Computed values

When TiCrO<sub>2</sub> (P-3m1, #164) is calculated with DFT (PBE), the average Fermi velocity is 1.980 10⁵ m/s. When CuTi (Cmcm, #63) (at the lattice parameters of CuZr) is calculated with DFT (PBEsol) (remark: doubtful), the average Fermi velocity is 1.645 10⁵ m/s. We ran DFT (PBE) on CsCl-type RuSi (at the lattice parameters of RuAl) (remark: doubtful) and found that its average Fermi velocity is 8.019 10⁵ m/s. When full-Heusler TiCo<sub>2</sub>Sn is calculated with DFT (PBE), the average Fermi velocity is 3.305 10⁵ m/s, the VRH shear modulus G is 77.80 GPa, the VRH Young's modulus is 201.8 GPa, the C11 is 239.8 GPa, the C12 is 128.4 GPa and the C44 is 97.33 GPa. We ran DFT-LDA on La<sub>2</sub>ScHf (Pmm2, #25) and found that its average Fermi velocity is 2.042 10⁵ m/s. We ran DFT (PBE) on δ-TaN (Fm-3m, #225) (remark: doubtful) and found that its average Fermi velocity is 9.408 10⁵ m/s. When NaCl-type AgF (+1.2% strain applied along the [001] axis) is calculated with TPSS, the average Fermi velocity is 2.195 10⁵ m/s. When fcc Ag is calculated with DFT (PBEsol), the average Fermi velocity is 14.11 10⁵ m/s. When NiAg<sub>3</sub> (Pm-3m, #221) is calculated with DFT (PBEsol), the average Fermi velocity is 4.938 10⁵ m/s, the VRH shear modulus G is 37.75 GPa, the VRH Young's modulus is 103.7 GPa, the C11 is 161.5 GPa, the C12 is 124.2 GPa and the C44 is 60.32 GPa. When CoAgAl (I4mm, #107) (-0.8% strain applied along the [001] axis) is calculated with DFT (PBE), the average Fermi velocity is 4.356 10⁵ m/s, the E(ε) − E(0) is 0.197 meV/atom and the uniaxial stress (tension positive) is -0.578 GPa. When cubic YSn<sub>3</sub> (-3.6% strain applied along the [111] axis) is calculated with optB88-vdW, the average Fermi velocity is 6.527 10⁵ m/s, the E(ε) − E(0) is 5.532 meV/atom and the uniaxial stress (tension positive) is -1.943 GPa. We ran WC on GaAlNAs (P3m1, #156) (-3% equibiaxial strain in (0001)) and found that its average Fermi velocity is 3.979 10⁵ m/s. When 1T-GeSe<sub>2</sub> (P-3m1, #164) (at the lattice parameters of SnSe<sub>2</sub>) is calculated with rev-vdW-DF2, the average Fermi velocity is 3.135 10⁵ m/s. We ran AM05 on AlCd<sub>2</sub> (I4/mmm, #139) (at the lattice parameters of AlAu<sub>2</sub>) (remark: doubtful) and found that its average Fermi velocity is 12.92 10⁵ m/s. When ZrN (P6<sub>3</sub>/mmc, #194) (uniaxial strain ∥ [1-100]: -3%, transverse dimensions constant) is calculated with DFT (PBE) (remark: doubtful), the average Fermi velocity is 4.708 10⁵ m/s. When PtMg<sub>2</sub> (Fm-3m, #225) is calculated with SCAN (remark: doubtful), the average Fermi velocity is 9.991 10⁵ m/s. When GaAlNSb (Pmm2) is calculated with SCAN, the average Fermi velocity is 7.826 10⁵ m/s. When Hf<sub>2</sub>SiO (R-3m, #166) is calculated with DFT (PBEsol), the average Fermi velocity is 3.692 10⁵ m/s. When L11 NiCu is calculated with DFT (PBEsol), the average Fermi velocity is 3.334 10⁵ m/s. We ran DFT-LDA on L10 AuCu (P4/mmm, #123) (+1% equibiaxial strain in (001)) (remark: doubtful) and found that its average Fermi velocity is 9.481 10⁵ m/s and its E(ε) − E(0) is 1.532 meV/atom. We ran MS2 on AuAg (P-6m2, #187) and found that its average Fermi velocity is 12.45 10⁵ m/s. When GePb3 (P-4m2) (at 3 GPa) is calculated with PBE+D3(BJ) (remark: doubtful), the average Fermi velocity is 5.982 10⁵ m/s. We ran DFT-LDA on CsCl-type MgPd (remark: doubtful) and found that its average Fermi velocity is 6.090 10⁵ m/s. When 4H-Cu (P6<sub>3</sub>/mmc, #194) is calculated with DFT (PBE) (remark: doubtful), the average Fermi velocity is 10.20 10⁵ m/s.